We ran r2SCAN on SbFeO₃ in Pnma (remark: not the ground state) and found that its ΔHf is -1.4 eV atom⁻¹.
We ran PBEsol on Zn₄HgS₂Te₃ in Cm and found that its ΔHf is -0.4 eV atom⁻¹.
We ran WC on MoPt₂TeSe₅ in Cm and found that its ΔHf is -0.3 eV atom⁻¹.
We ran HSE06 on Bi₂ThLi₂ in P3̄m1 and found that its ΔHf is -0.7 eV atom⁻¹.
We ran WC on TaRbBr₃ in P6₃/mmc (remark: doubtful: it includes the strain energy of another functional's geometry) and found that its ΔHf is -1.1 eV atom⁻¹.
When Fe₅Ge₃ in I4/mcm is calculated with r2SCAN, the ΔHf is 0.1 eV atom⁻¹.
When AgBr₄ in C2/m is calculated with LDA (remark: doubtful: it includes the strain energy of another functional's geometry), the ΔHf is -0.4 eV atom⁻¹.
When Co₃BaO₄ in Cmmm is calculated with PBEsol, the ΔHf is -1.3 eV atom⁻¹.
We ran PBEsol on Mo₂TaSi₂C₅ in P3m1 and found that its ΔHf is 0.2 eV atom⁻¹.
We ran LDA on Pb₄GeSe₄Te in R3m (remark: doubtful: it includes the strain energy of another functional's geometry) and found that its ΔHf is -0.4 eV atom⁻¹.
We ran PET-OMat-S (machine-learned potential) on Ca₃MgZn₂N₂Bi₂ in Pm (remark: doubtful: it relaxed to a cell whose proportions differ from the given one's by over 8%) and found that its ΔHf is -0.5 eV atom⁻¹.
We ran LDA on AuNaH₂S₂ in Pm (remark: doubtful: it includes the strain energy of another functional's geometry) and found that its ΔHf is -0.4 eV atom⁻¹.
When KCeRu2O6 in P4/mmm is calculated with SevenNet-l3i5 (machine-learned potential), the ΔHf is -1.7 eV atom⁻¹.
We ran rVV10 on C₆F₈O₄ in P1̄ and found that its ΔHf is -1.3 eV atom⁻¹.
We ran r2SCAN on Fe₂Ca₃O₆ in R3̄c and found that its ΔHf is -2.5 eV atom⁻¹.
When SnHgS in Cmcm is calculated with r2SCAN+rVV10, the ΔHf is -0.3 eV atom⁻¹.
When Sr2PdPtAu2Al4 in Amm2 is calculated with HSE06, the ΔHf is -0.8 eV atom⁻¹.
When LiZnSeH in R-3m is calculated with r2SCAN+rVV10 (remark: doubtful: it includes the strain energy of another functional's geometry), the ΔHf is -0.7 eV atom⁻¹.
When LaTiNbO6 in P-31c is calculated with WC (remark: doubtful: it includes the strain energy of another functional's geometry), the ΔHf is -3.2 eV atom⁻¹.
When Bi₂Ti₆P in P6̄2m is calculated with MACE-MPA-0 (machine-learned potential), the ΔHf is -0.5 eV atom⁻¹.
When CdNb₈ in I4/mmm is calculated with HSE06, the ΔHf is 0.1 eV atom⁻¹.
We ran PBEsol on Be2Zn3SSe4 in I-4m2 and found that its ΔHf is -0.7 eV atom⁻¹.
We ran MS1 on Sn₄Cu₂Ag in R3̄m (remark: doubtful: it includes the strain energy of another functional's geometry) and found that its ΔHf is 0.0 eV atom⁻¹.
When Ru3Ni2GeSi4 in Amm2 is calculated with GAM, the ΔHf is -1.0 eV atom⁻¹.